Calculations on CaMg7O8 [P3m1] with HSE06 yield a calculated smallest direct gap of 5.017 eV.

With r²SCAN, we obtain for Y₃PdZn₂ [P-3m1, No. 164] a volume of 22.2 Å³ per atom.

Calculations on Cs2PdH3Cl [Amm2] with r²SCAN (remark: without LO-TO splitting) yield a top optical phonon of 2028 cm⁻¹.

With LDA, we obtain for silicon(IV) selenide [Ibam, No. 72] (remark: doubtful: it relaxed to a cell whose proportions differ from the given one's by over 8%) a calculated smallest direct gap of 1.497 eV.

Calculations on Zr₂V₂CN [P2/m, No. 10] with SevenNet-0 (machine-learned potential) yield a bulk modulus of 150 GPa.

With LDA, we obtain for WTiSi2 [P4mm] a density of states within about 0.2 eV of the Fermi level of 0.466 states/eV per atom and a mean Fermi velocity of 5.244 10⁵ m/s.

Calculations on In₃P₂Sb [P3m1, No. 156] with PET-OMAD-S (machine-learned potential) yield an elastic constant C44 of 22.77 GPa, a Poisson's ratio (Hill average) of 0.303, a Vickers hardness (empirical estimate) of 3.662 GPa, a longitudinal speed of sound in a polycrystal of 4.074 km/s, a transverse speed of sound in a polycrystal of 2.164 km/s and an elastic Debye temperature of 236.4 K.

With r²SCAN, we obtain for Rb3OI [Pm-3m] a lowest optical phonon at the zone centre (negative if imaginary) of 43.54 cm⁻¹.